Calculated properties

r2SCAN gives Ga2Ca2O5 [Ima2, orthorhombic] (biaxially strained by -1% in the (001) plane) an energy relative to the unstrained cell of 2.466 meV/atom and a mean in-plane stress, positive in tension of -3.054 GPa.
r2SCAN+D3(BJ) gives GaHgBr4 [P-1, triclinic] (biaxially strained by +1.5% in the (001) plane) an energy relative to the unstrained cell of 0.765 meV/atom and a mean in-plane stress, positive in tension of 0.304 GPa.
BLYP+D3(BJ) predicts that MgHg3S4 [R3m] (+2.4% biaxial strain in the (0001) plane, other dimensions held) has an energy relative to the unstrained cell of 11.14 meV/atom and a mean in-plane stress, positive in tension of 2.733 GPa.
LDA predicts that 4H-germanium (+1% [0001] uniaxial strain) has an energy relative to the unstrained cell of 1.040 meV/atom and a uniaxial stress, positive in tension of 1.453 GPa.
r2SCAN predicts that diantimony tritelluride [R-3c, rhombohedral] (+1% [1-100] uniaxial strain) has an energy relative to the unstrained cell of -1.285 meV/atom and a uniaxial stress, positive in tension of -0.120 GPa.
MACE-MPA-0 (machine-learned potential) gives DyCuNiGe2 [I-4m2] (-3% uniaxial strain along [100]) an energy relative to the unstrained cell of 5.814 meV/atom and a uniaxial stress, positive in tension of -3.657 GPa.
PBEsol predicts that GaRhLi2 [F-43m, cubic] (biaxially strained by -2.4% in the (001) plane) (remark: doubtful) has an energy relative to the unstrained cell of 4.843 meV/atom.
r2SCAN predicts that Ta2Nb2CN3 [Cm] (-3% uniaxial strain along [100], other dimensions held) (remark: doubtful) has an energy relative to the unstrained cell of 20.66 meV/atom.
MACE-MPA-0 (machine-learned potential) gives Ir3Fe [Pm-3m, cubic] ((111)-plane biaxial strain: +2.25%, cell clamped out of plane) an energy relative to the unstrained cell of 30.16 meV/atom and a mean in-plane stress, positive in tension of 14.25 GPa.
r2SCAN predicts that CrVTi3N5 [R3m, rhombohedral] (biaxially strained by +2% in the (0001) plane) (remark: doubtful) has an energy relative to the unstrained cell of 12.59 meV/atom and a mean in-plane stress, positive in tension of 10.61 GPa.
MACE-MPA-0 (machine-learned potential) predicts that niobium hemicarbide [P-3m1, trigonal] (biaxially strained by -1% in the (11-20) plane) has an energy relative to the unstrained cell of 3.679 meV/atom and a mean in-plane stress, positive in tension of -4.292 GPa.
SevenNet-0 (machine-learned potential) predicts that Cs3RhF6 [C2/m] (+1% uniaxial strain along [010]) has an energy relative to the unstrained cell of 0.119 meV/atom and a uniaxial stress, positive in tension of 0.171 GPa.
PBEsol gives Ga7N3As3Sb [Imm2, orthorhombic] (-1% [100] uniaxial strain) an energy relative to the unstrained cell of 0.798 meV/atom and a uniaxial stress, positive in tension of -1.433 GPa.
SevenNet-l3i5 (machine-learned potential) gives DyCu2Si2 [I4/mmm] (-1% uniaxial strain along [001]) an energy relative to the unstrained cell of 0.537 meV/atom and a uniaxial stress, positive in tension of -1.081 GPa.
PBEsol predicts that InRuO4 [P21/c, monoclinic] (biaxially strained by -1.5% in the (001) plane) (remark: doubtful) has an energy relative to the unstrained cell of 4.882 meV/atom and a mean in-plane stress, positive in tension of -4.141 GPa.
PBEsol predicts that SnGe2C3Si2 [P1, triclinic] ((001)-plane biaxial strain: +2.4%, cell clamped out of plane) has an energy relative to the unstrained cell of 15.69 meV/atom and a mean in-plane stress, positive in tension of 7.136 GPa.
PBEsol gives ordered Sr0.5Ca0.5MgZnGe2 [C222, orthorhombic] (-2% [001] uniaxial strain) an energy relative to the unstrained cell of 1.835 meV/atom and a uniaxial stress, positive in tension of -1.323 GPa.
LDA gives NiAs-type baria (biaxially strained by -3% in the (10-10) plane) an energy relative to the unstrained cell of 16.56 meV/atom and a mean in-plane stress, positive in tension of -4.641 GPa.
N12 predicts that SnPb3S4 [C2/c, monoclinic] (-1% [001] uniaxial strain) has an energy relative to the unstrained cell of 0.572 meV/atom and a uniaxial stress, positive in tension of -0.635 GPa.
MACE-MPA-0 (machine-learned potential) gives CuKRb2Cs2Sb2 [R-3m, rhombohedral] ((10-10)-plane biaxial strain: +2%, cell clamped out of plane) an energy relative to the unstrained cell of 3.380 meV/atom and a mean in-plane stress, positive in tension of 0.610 GPa.
SevenNet-l3i5 (machine-learned potential) predicts that RhScGe [P-62m, hexagonal] (+0.8% [11-20] uniaxial strain) has an energy relative to the unstrained cell of 0.373 meV/atom and a uniaxial stress, positive in tension of 0.888 GPa.
MACE-MPA-0 (machine-learned potential) gives Pt2CuAl [P2/m] (-1% uniaxial strain along [001]) an energy relative to the unstrained cell of 0.647 meV/atom and a uniaxial stress, positive in tension of -1.407 GPa.
PET-MAD-S 1.6+D3(BJ) (machine-learned potential) predicts that Ba3As2S8 [P-3m1, trigonal] (biaxially strained by +1.5% in the (0001) plane) has an energy relative to the unstrained cell of 2.820 meV/atom and a mean in-plane stress, positive in tension of 1.078 GPa.
MACE-MPA-0 (machine-learned potential) gives Pd9NiAg2 [P4/mmm] (-1% biaxial strain in the (001) plane) an energy relative to the unstrained cell of 1.190 meV/atom and a mean in-plane stress, positive in tension of -1.270 GPa.